Relaxed structures from a DFT study of hexafluorobutadiene adsorbed on bare Al(111)

They can include metastable forms and reference structures, such as a clean host or a free molecule. Learned potentials proposed many of the starting structures, and made any amorphous part.

A slab (Al64C4F6), relaxed in r2SCAN+rVV10 with the first 32 atoms held:
74
Lattice="11.281 0 0 -5.6405 9.7697 0 0 0 28" pbc="T T F"
Al 0 1.628 5
Al 2.82 1.628 5
Al 5.641 1.628 5
Al 8.461 1.628 5
Al -1.41 4.071 5
Al 1.41 4.071 5
Al 4.23 4.071 5
Al 7.051 4.071 5
Al -2.82 6.513 5
Al 0 6.513 5
Al 2.82 6.513 5
Al 5.641 6.513 5
Al -4.23 8.956 5
Al -1.41 8.956 5
Al 1.41 8.956 5
Al 4.23 8.956 5
Al 1.41 0.814 7.303
Al 4.23 0.814 7.303
Al 7.051 0.814 7.303
Al 9.871 0.814 7.303
Al 0 3.257 7.303
Al 2.82 3.257 7.303
Al 5.641 3.257 7.303
Al 8.461 3.257 7.303
Al -1.41 5.699 7.303
Al 1.41 5.699 7.303
Al 4.23 5.699 7.303
Al 7.051 5.699 7.303
Al -2.82 8.141 7.303
Al 0 8.141 7.303
Al 2.82 8.141 7.303
Al 5.641 8.141 7.303
Al 2.808 0.005 9.624
Al 5.627 0.006 9.626
Al 8.445 0.009 9.62
Al 11.27 0.008 9.616
Al 1.395 2.45 9.62
Al 4.219 2.446 9.613
Al 7.04 2.449 9.627
Al 9.856 2.451 9.626
Al -0.016 4.894 9.628
Al 2.804 4.892 9.61
Al 5.632 4.892 9.615
Al 8.449 4.893 9.63
Al -1.423 7.333 9.631
Al 1.392 7.336 9.624
Al 4.218 7.334 9.613
Al 7.041 7.333 9.626
Al 2.802 1.637 11.944
Al 1.392 4.081 11.949
Al 4.213 4.08 11.918
Al 2.801 6.522 11.936
Al 5.622 6.522 11.945
Al 4.212 8.967 11.927
Al -0.019 1.638 11.95
Al 5.623 1.638 11.956
Al 8.443 1.638 11.962
Al -1.429 4.081 11.964
Al 7.032 4.08 11.959
Al -2.839 6.522 11.967
Al -0.018 6.524 11.968
Al -4.249 8.964 11.951
Al -1.429 8.965 11.962
Al 1.392 8.965 11.957
F 4.184 4.125 14.996
F 4.104 8.199 15.226
C 3.071 7.447 15.522
C 4.322 5.314 15.626
C 3.136 6.123 15.694
F 1.975 8.145 15.676
F 6.589 4.875 15.933
F 1.992 5.468 15.964
C 5.527 5.617 16.113
F 5.785 6.697 16.808

A slab (Al64C4F6), relaxed in r2SCAN+rVV10 with the first 32 atoms held:
74
Lattice="11.281 0 0 -5.6405 9.7697 0 0 0 28" pbc="T T F"
Al 0 1.628 5
Al 2.82 1.628 5
Al 5.641 1.628 5
Al 8.461 1.628 5
Al -1.41 4.071 5
Al 1.41 4.071 5
Al 4.23 4.071 5
Al 7.051 4.071 5
Al -2.82 6.513 5
Al 0 6.513 5
Al 2.82 6.513 5
Al 5.641 6.513 5
Al -4.23 8.956 5
Al -1.41 8.956 5
Al 1.41 8.956 5
Al 4.23 8.956 5
Al 1.41 0.814 7.303
Al 4.23 0.814 7.303
Al 7.051 0.814 7.303
Al 9.871 0.814 7.303
Al 0 3.257 7.303
Al 2.82 3.257 7.303
Al 5.641 3.257 7.303
Al 8.461 3.257 7.303
Al -1.41 5.699 7.303
Al 1.41 5.699 7.303
Al 4.23 5.699 7.303
Al 7.051 5.699 7.303
Al -2.82 8.141 7.303
Al 0 8.141 7.303
Al 2.82 8.141 7.303
Al 5.641 8.141 7.303
Al -0.007 0.015 9.581
Al 2.817 0.002 9.581
Al -1.409 2.446 9.589
Al 1.409 2.445 9.59
Al 4.215 2.442 9.585
Al 7.048 2.443 9.584
Al -2.821 4.93 9.609
Al 0.008 4.91 9.583
Al 2.812 4.901 9.58
Al 5.624 4.897 9.559
Al -4.209 7.336 9.609
Al 4.221 7.342 9.574
Al 2.786 9.747 9.622
Al 1.369 7.365 9.696
Al 0.004 9.731 9.708
Al -1.418 7.332 9.824
Al 7.025 4.078 11.848
Al 5.617 6.526 11.844
Al 0.009 1.647 11.893
Al 8.458 1.649 11.872
Al 2.818 1.68 11.914
Al 5.657 1.687 11.875
Al -1.416 4.042 11.876
Al 1.448 4.056 11.885
Al 4.229 4.091 11.87
Al 2.847 6.527 11.87
Al -4.266 9.001 11.881
Al 4.239 8.973 11.867
Al -1.487 9.093 12.003
Al 0.04 6.373 12.054
Al -2.884 6.503 12.19
Al 1.427 8.996 12.583
C -0.594 8.537 13.711
C 0.014 7.319 13.838
F -2.899 6.478 13.875
F 2.163 9.331 14.075
F -0.844 9.305 14.81
F 0.723 5.331 14.892
C 0.526 6.679 15.002
C 0.919 7.184 16.186
F 0.886 8.435 16.526
F 1.424 6.433 17.133

A slab (Al64C4F6), relaxed in r2SCAN+rVV10 with the first 32 atoms held:
74
Lattice="11.281 0 0 -5.6405 9.7697 0 0 0 28" pbc="T T F"
Al 0 1.628 5
Al 2.82 1.628 5
Al 5.641 1.628 5
Al 8.461 1.628 5
Al -1.41 4.071 5
Al 1.41 4.071 5
Al 4.23 4.071 5
Al 7.051 4.071 5
Al -2.82 6.513 5
Al 0 6.513 5
Al 2.82 6.513 5
Al 5.641 6.513 5
Al -4.23 8.956 5
Al -1.41 8.956 5
Al 1.41 8.956 5
Al 4.23 8.956 5
Al 1.41 0.814 7.303
Al 4.23 0.814 7.303
Al 7.051 0.814 7.303
Al 9.871 0.814 7.303
Al 0 3.257 7.303
Al 2.82 3.257 7.303
Al 5.641 3.257 7.303
Al 8.461 3.257 7.303
Al -1.41 5.699 7.303
Al 1.41 5.699 7.303
Al 4.23 5.699 7.303
Al 7.051 5.699 7.303
Al -2.82 8.141 7.303
Al 0 8.141 7.303
Al 2.82 8.141 7.303
Al 5.641 8.141 7.303
Al 9.853 2.449 9.542
Al 5.634 0.04 9.63
Al 1.424 2.443 9.572
Al 4.244 2.435 9.602
Al -0.017 4.854 9.635
Al 2.824 4.896 9.582
Al 5.638 4.892 9.593
Al -1.421 7.304 9.608
Al 1.396 7.329 9.612
Al 7.046 7.33 9.582
Al 4.225 7.351 9.595
Al -2.835 9.765 9.574
Al 2.849 9.764 9.639
Al 5.616 9.761 9.622
Al 7.009 2.472 9.665
Al 8.435 4.832 9.7
Al 0.137 1.61 11.843
Al 8.32 1.57 11.842
Al 2.825 1.626 11.868
Al 1.505 4.12 11.87
Al 4.22 4.081 11.855
Al -2.812 6.532 11.905
Al 2.817 6.533 11.889
Al 5.648 6.565 11.868
Al -1.436 8.933 11.872
Al 1.383 8.922 11.899
Al -4.224 8.951 11.89
Al -1.36 4.093 12.021
Al 0.001 6.488 11.97
Al 6.936 4.151 12.124
Al 4.234 8.909 12.181
Al 5.577 1.599 12.294
C 9.86 2.294 12.861
F 7.395 4.011 13.737
F 5.524 1.562 13.967
C 4.164 9.234 14.234
C 9.896 2.005 14.278
F 3.007 8.594 14.707
F 5.201 8.46 14.767
C 9.874 0.795 14.883
F -1.288 3.071 15.096
F 9.916 0.744 16.22

A slab (Al64C4F6), relaxed in r2SCAN+rVV10 with the first 32 atoms held:
74
Lattice="11.281 0 0 -5.6405 9.7697 0 0 0 28" pbc="T T F"
Al 0 1.628 5
Al 2.82 1.628 5
Al 5.641 1.628 5
Al 8.461 1.628 5
Al -1.41 4.071 5
Al 1.41 4.071 5
Al 4.23 4.071 5
Al 7.051 4.071 5
Al -2.82 6.513 5
Al 0 6.513 5
Al 2.82 6.513 5
Al 5.641 6.513 5
Al -4.23 8.956 5
Al -1.41 8.956 5
Al 1.41 8.956 5
Al 4.23 8.956 5
Al 1.41 0.814 7.303
Al 4.23 0.814 7.303
Al 7.051 0.814 7.303
Al 9.871 0.814 7.303
Al 0 3.257 7.303
Al 2.82 3.257 7.303
Al 5.641 3.257 7.303
Al 8.461 3.257 7.303
Al -1.41 5.699 7.303
Al 1.41 5.699 7.303
Al 4.23 5.699 7.303
Al 7.051 5.699 7.303
Al -2.82 8.141 7.303
Al 0 8.141 7.303
Al 2.82 8.141 7.303
Al 5.641 8.141 7.303
Al 11.249 0.02 9.601
Al 2.815 0.054 9.609
Al 1.422 2.43 9.615
Al 4.211 2.419 9.616
Al 9.856 2.432 9.6
Al -2.819 4.928 9.591
Al -0.003 4.881 9.578
Al 2.803 4.896 9.569
Al 5.619 4.897 9.556
Al -4.215 7.342 9.612
Al -1.446 7.34 9.614
Al 1.401 7.365 9.6
Al 4.22 7.351 9.586
Al 5.678 0.014 9.663
Al 8.42 0.013 9.662
Al 7.046 2.437 9.681
Al 7.03 4.188 11.808
Al -0.033 6.466 11.832
Al -1.426 8.992 11.847
Al -0.034 1.633 11.905
Al -1.437 4.066 11.875
Al 1.401 4.068 11.853
Al 4.23 4.082 11.858
Al 2.841 6.48 11.855
Al 5.613 6.546 11.861
Al -4.257 9.001 11.852
Al 4.209 8.966 11.912
Al 5.647 1.666 11.981
Al 8.451 1.652 12.026
Al 1.4 8.791 12.19
Al 2.803 1.649 12.325
Al -2.826 6.56 12.275
C 7.077 1.779 13.624
F 2.843 1.673 14.007
F -2.833 6.559 13.957
F 7.058 3.046 14.216
C 1.303 9.162 14.186
C 6.952 0.763 14.557
F 1.183 6.92 14.849
C 1.211 8.209 15.125
F 6.819 1.112 15.833
F 1.144 8.361 16.422

A slab (Al64C4F6), relaxed in rev-vdW-DF2 with the first 32 atoms held:
74
Lattice="11.4311 0 0 -5.7155 9.8996 0 0 0 28.3724" pbc="T T F"
Al 0 1.65 5.066
Al 2.857 1.65 5.066
Al 5.716 1.65 5.066
Al 8.573 1.65 5.066
Al -1.429 4.125 5.066
Al 1.429 4.125 5.066
Al 4.286 4.125 5.066
Al 7.145 4.125 5.066
Al -2.857 6.6 5.066
Al 0 6.6 5.066
Al 2.857 6.6 5.066
Al 5.716 6.6 5.066
Al -4.286 9.075 5.066
Al -1.429 9.075 5.066
Al 1.429 9.075 5.066
Al 4.286 9.075 5.066
Al 1.429 0.825 7.4
Al 4.286 0.825 7.4
Al 7.145 0.825 7.4
Al 10.002 0.825 7.4
Al 0 3.3 7.4
Al 2.858 3.3 7.4
Al 5.716 3.3 7.4
Al 8.573 3.3 7.4
Al -1.429 5.775 7.4
Al 1.429 5.775 7.4
Al 4.286 5.775 7.4
Al 7.145 5.775 7.4
Al -2.857 8.249 7.4
Al 0 8.249 7.4
Al 2.858 8.249 7.4
Al 5.716 8.249 7.4
Al 5.714 0.009 9.723
Al -1.428 2.473 9.725
Al 1.431 2.471 9.739
Al 4.296 2.476 9.747
Al 7.144 2.477 9.734
Al 0 4.946 9.735
Al 2.863 4.945 9.749
Al 8.572 4.949 9.733
Al 5.72 4.951 9.746
Al -4.278 7.448 9.748
Al -1.422 7.424 9.725
Al 1.428 7.424 9.72
Al 4.294 7.453 9.749
Al 2.886 9.887 9.741
Al -2.883 9.88 9.755
Al 5.72 9.859 9.798
Al 8.588 1.658 12.048
Al 1.434 9.064 12.048
Al 5.728 1.648 12.105
Al 0.013 1.66 12.057
Al 2.869 1.658 12.072
Al -1.41 4.122 12.094
Al 1.441 4.12 12.115
Al 4.301 4.119 12.125
Al 7.164 4.118 12.106
Al -2.829 6.588 12.072
Al 0.016 6.59 12.084
Al 2.861 6.585 12.065
Al 5.731 6.582 12.064
Al -1.398 9.063 12.071
Al 4.298 9.042 12.362
Al -4.253 9.052 12.382
C -4.13 9.094 14.482
C 4.141 9.116 14.459
F -2.818 9.416 14.842
F 2.827 9.479 14.781
F -4.349 7.818 15.005
F 4.311 7.845 15.01
C 0.684 0.197 15.148
C 10.763 0.209 15.134
F 1.313 1.24 15.726
F 10.142 1.26 15.708

A slab (Al64C4F6), relaxed in vdW-DF2 with the first 32 atoms held:
74
Lattice="11.5698 0 0 -5.7849 10.0198 0 0 0 28.7168" pbc="T T F"
Al 0 1.67 5.128
Al 2.892 1.67 5.128
Al 5.785 1.67 5.128
Al 8.678 1.67 5.128
Al -1.446 4.175 5.128
Al 1.446 4.175 5.128
Al 4.338 4.175 5.128
Al 7.231 4.175 5.128
Al -2.892 6.68 5.128
Al 0 6.68 5.128
Al 2.892 6.68 5.128
Al 5.785 6.68 5.128
Al -4.338 9.185 5.128
Al -1.446 9.185 5.128
Al 1.446 9.185 5.128
Al 4.338 9.185 5.128
Al 1.446 0.835 7.49
Al 4.338 0.835 7.49
Al 7.231 0.835 7.49
Al 10.124 0.835 7.49
Al 0 3.34 7.49
Al 2.892 3.34 7.49
Al 5.785 3.34 7.49
Al 8.678 3.34 7.49
Al -1.446 5.845 7.49
Al 1.446 5.845 7.49
Al 4.338 5.845 7.49
Al 7.231 5.845 7.49
Al -2.892 8.349 7.49
Al 0 8.349 7.49
Al 2.892 8.349 7.49
Al 5.785 8.349 7.49
Al -4.317 7.54 9.848
Al -2.913 9.993 9.84
Al 0.014 10.016 9.839
Al 2.934 10.01 9.824
Al 5.794 9.977 9.847
Al -1.431 2.494 9.864
Al 1.463 2.491 9.892
Al 4.362 2.497 9.87
Al 7.248 2.494 9.853
Al -2.882 5.003 9.854
Al 0.012 5.002 9.882
Al 2.91 5.002 9.883
Al 5.802 5.003 9.872
Al -1.43 7.501 9.855
Al 1.461 7.511 9.862
Al 4.359 7.55 9.859
Al 0.061 1.578 12.244
Al 2.936 1.629 12.242
Al 5.844 1.634 12.249
Al 8.756 1.608 12.218
Al -2.864 6.679 12.233
Al 2.953 6.702 12.247
Al 5.835 6.755 12.225
Al -1.418 9.161 12.218
Al 1.532 9.168 12.214
Al -1.401 4.139 12.28
Al 1.495 4.159 12.319
Al 4.398 4.173 12.304
Al 7.284 4.15 12.262
Al 0.042 6.661 12.274
Al 4.473 9.178 12.934
Al -4.282 9.165 12.958
C -4.025 9.108 15.021
C 4.207 9.177 15
F 9.086 0.264 15.238
F 2.725 0.134 15.285
F -3.27 7.893 15.276
F 3.38 8.015 15.267
C -5.026 9.194 16.129
C 5.198 9.223 16.12
F 4.587 9.279 17.346
F -4.429 9.223 17.363

A slab (Al64C4F6), relaxed in rev-vdW-DF2 with the first 32 atoms held:
74
Lattice="11.4311 0 0 -5.7155 9.8996 0 0 0 28.3724" pbc="T T F"
Al 0 1.65 5.066
Al 2.857 1.65 5.066
Al 5.716 1.65 5.066
Al 8.573 1.65 5.066
Al -1.429 4.125 5.066
Al 1.429 4.125 5.066
Al 4.286 4.125 5.066
Al 7.145 4.125 5.066
Al -2.857 6.6 5.066
Al 0 6.6 5.066
Al 2.857 6.6 5.066
Al 5.716 6.6 5.066
Al -4.286 9.075 5.066
Al -1.429 9.075 5.066
Al 1.429 9.075 5.066
Al 4.286 9.075 5.066
Al 1.429 0.825 7.4
Al 4.286 0.825 7.4
Al 7.145 0.825 7.4
Al 10.002 0.825 7.4
Al 0 3.3 7.4
Al 2.858 3.3 7.4
Al 5.716 3.3 7.4
Al 8.573 3.3 7.4
Al -1.429 5.775 7.4
Al 1.429 5.775 7.4
Al 4.286 5.775 7.4
Al 7.145 5.775 7.4
Al -2.857 8.249 7.4
Al 0 8.249 7.4
Al 2.858 8.249 7.4
Al 5.716 8.249 7.4
Al 1.463 2.475 9.688
Al 4.319 2.46 9.715
Al 9.991 2.476 9.654
Al 5.725 4.942 9.72
Al 2.87 4.955 9.715
Al -4.284 7.42 9.711
Al -1.429 7.385 9.743
Al 4.287 7.436 9.714
Al -2.857 9.885 9.701
Al 5.696 9.884 9.74
Al 5.722 0.039 9.758
Al 7.107 2.499 9.771
Al -0.001 4.913 9.771
Al 8.539 4.881 9.846
Al 1.422 7.424 9.75
Al 2.899 9.884 9.793
Al 0.198 1.609 11.968
Al 2.93 1.623 12.024
Al 8.383 1.591 12.002
Al 4.315 4.082 12.024
Al 5.748 6.639 12.029
Al -1.415 9.04 12.042
Al 1.569 4.156 12.053
Al -2.823 6.6 12.084
Al 2.877 6.61 12.057
Al 1.414 9.03 12.092
Al -4.26 9.052 12.051
Al -1.357 4.129 12.167
Al 0.034 6.549 12.163
Al 7.032 4.173 12.343
Al 4.32 9.016 12.338
Al 5.669 1.577 12.716
C 10.013 2.276 12.943
F 7.548 4.118 13.961
F 5.565 1.528 14.395
C 10.11 2.015 14.37
C 4.191 9.378 14.388
F 2.946 8.844 14.817
C 10.071 0.818 15.012
F 5.138 8.516 14.968
F -1.14 3.109 15.161
F 10.171 0.798 16.358

A slab (Al64C4F6), relaxed in vdW-DF2 with the first 32 atoms held:
74
Lattice="11.5698 0 0 -5.7849 10.0198 0 0 0 28.7168" pbc="T T F"
Al 0 1.67 5.128
Al 2.892 1.67 5.128
Al 5.785 1.67 5.128
Al 8.678 1.67 5.128
Al -1.446 4.175 5.128
Al 1.446 4.175 5.128
Al 4.338 4.175 5.128
Al 7.231 4.175 5.128
Al -2.892 6.68 5.128
Al 0 6.68 5.128
Al 2.892 6.68 5.128
Al 5.785 6.68 5.128
Al -4.338 9.185 5.128
Al -1.446 9.185 5.128
Al 1.446 9.185 5.128
Al 4.338 9.185 5.128
Al 1.446 0.835 7.49
Al 4.338 0.835 7.49
Al 7.231 0.835 7.49
Al 10.124 0.835 7.49
Al 0 3.34 7.49
Al 2.892 3.34 7.49
Al 5.785 3.34 7.49
Al 8.678 3.34 7.49
Al -1.446 5.845 7.49
Al 1.446 5.845 7.49
Al 4.338 5.845 7.49
Al 7.231 5.845 7.49
Al -2.892 8.349 7.49
Al 0 8.349 7.49
Al 2.892 8.349 7.49
Al 5.785 8.349 7.49
Al -1.429 2.513 9.731
Al 5.779 0.023 9.848
Al 1.482 2.49 9.806
Al 2.905 5.008 9.822
Al 4.316 7.517 9.801
Al -2.902 10.005 9.84
Al 4.379 2.489 9.861
Al 7.212 2.522 9.853
Al 8.643 4.946 9.907
Al 0.028 4.984 9.9
Al 5.802 4.977 9.854
Al -1.447 7.467 9.864
Al 1.455 7.539 9.864
Al 7.22 7.493 9.861
Al 5.732 10.006 9.859
Al 8.716 0.043 10.039
Al 0.144 1.652 12.091
Al 2.978 1.626 12.238
Al 4.398 4.084 12.239
Al 1.627 4.207 12.207
Al 2.892 6.731 12.182
Al 5.772 6.68 12.197
Al -1.468 9.092 12.225
Al -4.371 9.163 12.207
Al 8.183 1.938 12.332
Al -1.352 4.262 12.323
Al -2.932 6.571 12.273
Al 0.089 6.659 12.312
Al 1.4 9.258 12.254
Al 4.349 9.095 12.592
C 10.056 2.369 13.033
Al 5.592 1.45 13.413
Al 6.936 4.341 13.376
C 10.18 2.138 14.473
C 4.182 9.626 14.603
F 7.105 4.549 15.04
F 2.867 9.147 15.028
F 5.466 1.336 15.088
C 10.151 0.972 15.17
F -1.206 3.288 15.247
F 5.081 8.743 15.277
F 10.27 1.011 16.534
